DFT results

mBJ run on HfGeSi2O8 (space group Imm2, #44) finished: calculated band gap = 4.49 eV
PET-OMAD-S (machine-learned potential) run on Ag2Na2Cl3Br (space group Pmm2, #25) finished: average volume per atom = 21.9 Å³ per atom